DFT results

compound, space group, system, theory, remark, result
Mg2Sc2MoWO8, C2/m, uniaxially strained by -1.5% along [010], DFT-r2SCAN, not the ground state, calculated smallest direct gap 0.957 eV
Sc2Se3, Pnma, -, DFT-r2SCAN, doubtful: the gap is so narrow that the bands may be inverted, electron effective mass 0.44 mₑ
Cu2ZnSiO4, C2/m, -, r2SCAN+D3(BJ), -, calculated Eg 1.52 eV
Ba2Se5S, C2, -, DFT-r2SCAN, doubtful, "orientationally averaged electronic relative permittivity εr,∞ 5.515; directionally averaged long-wavelength refractive index 2.348"
Ge3Sn4, R3m, -, DFT-r2SCAN, -, density 5.510 g/cc; average nearest-neighbor distance 2.634 angstrom; lattice parameter a 4.383 angstrom; c lattice constant 75.28 angstrom; mean distance d_avg of the 4 nearest atoms from the Sn site 2.734 angstrom
Sr2AgAl, Amm2, -, DFT-PBEsol, -, bulk resistivity at room temperature 32.6 μΩ cm
RbNiPF6, P3, -, DFT-HSE06, -, calculated Eg 5.42 eV
Cd4ZnHgSe6, Cm, -, DFT (LDA), -, ΔEf -0.49 eV/atom